triclinic KNaTeBrCl5 (P1, #1) by PBEsol (remark: doubtful) → conduction-band effective mass 1.46 m_e
rhombohedral La2Ru3Pt (R-3m, #166) by PBEsol → lowest optical phonon frequency at Γ (imaginary shown as negative) 82.67 1/cm